Formula; Case; Method; Remark; Result
a-SiO2 (4.1 OH/nm²); "Mo(CO)6 adsorbed on a full inhibitor layer of methanesulfonic acid (bound by MeSO3H + OH* → CH3SO3* + H2O; 3.4 per nm²), at a gas pressure of 10 Pa, in a 1.45 nm² simulation cell"; transition-state theory on ωB97M-V//r2SCAN+rVV10; "not checked against measurements; one patch of a glass that a learned potential made; the slab has a lower form; with estimated vibrations"; log10 of the equilibrium fractional coverage by the intact molecule, ignoring reactions (250 °C) -6.8
OH/NH-covered β-Si3N4(0001), with 6.0 OH nm⁻² and 6.0 NH nm⁻²; butanal adsorbed, at a gas pressure of 10 Pa, in a 1.50 nm² simulation cell; transition-state theory on rev-vdW-DF2//r2SCAN+rVV10; "not checked against measurements; the slab has a lower form"; log10 of the equilibrium fractional coverage by the intact molecule, ignoring reactions (250 °C) -6.8
clean ruthenium (0001) surface; "(diisopropylamino)silane adsorbed on a full inhibitor layer of aniline (bound by aniline → C6H6N* + ½ H2; 1.9 per nm²), less one molecule per cell,, at a gas pressure of 10 Pa, in a 1.57 nm² simulation cell"; transition-state theory on rev-vdW-DF2//r2SCAN+rVV10; "not checked against measurements; with estimated vibrations"; log10 of the equilibrium fractional coverage by the intact molecule, ignoring reactions (250 °C) 0.0
clean tungsten (110) surface; "HfCl4 adsorbed on a full inhibitor layer of N,N-dimethylaniline (bound by PhNMe2 → C8H10N* + ½ H2; 2.0 per nm²), at a gas pressure of 10 Pa, in a 1.48 nm² simulation cell"; transition-state theory on r2SCAN+rVV10; "not checked against measurements; with estimated vibrations"; log10 of the equilibrium fractional coverage by the intact molecule, ignoring reactions (250 °C) -3.6
TiN(111) fully covered by F atoms sitting where the next N layer would be; aniline adsorbed, at a gas pressure of 10 Pa, in a 0.93 nm² simulation cell; transition-state theory on rev-vdW-DF2//r2SCAN+rVV10; not checked against measurements; log10 of the equilibrium fractional coverage by the intact molecule, ignoring reactions (250 °C) -9.0
a-HfO2 (6.7 OH/nm²); "(cyclopentadienyl)tris(dimethylamido)hafnium adsorbed on a full inhibitor layer of acetic acid (bound by AcOH + OH* → C2H3O2* + H2O; 6.7 per nm²), less one molecule per cell,, at a gas pressure of 10 Pa, in a 1.19 nm² simulation cell"; transition-state theory on r2SCAN+rVV10; "not checked against measurements; a better pose may have been missed; one patch of a glass that a learned potential made; with estimated vibrations"; log10 of the equilibrium fractional coverage by the intact molecule, ignoring reactions (250 °C) -8.6
a-Al2O3 (7.2 OH/nm²); "MoO2Cl2 adsorbed on a full inhibitor layer of bis(dimethylamino)dimethylsilane (bound by SiMe2(NMe2)2 + H* → SiC4H12N* + C2H7N; 1.8 per nm²), at a gas pressure of 10 Pa, in a 1.11 nm² simulation cell"; transition-state theory on r2SCAN+rVV10; "not checked against measurements; one patch of a glass that a learned potential made; the slab has a lower form; with estimated vibrations"; log10 of the equilibrium fractional coverage by the intact molecule, ignoring reactions (400 °C) -2.5
bare Mo(110); "Mo(C6H6)2 adsorbed on a full inhibitor layer of acetylacetone (enol) (bound by Hacac → C5H7O2* + ½ H2; 3.3 per nm²), 1.54 nm² cell, gas at 10 Pa"; transition-state theory on r2SCAN+rVV10; "not checked against measurements; a structure isn't fully relaxed; with estimated vibrations"; log10 of the equilibrium fractional coverage by the intact molecule, ignoring reactions (250 °C) -7.9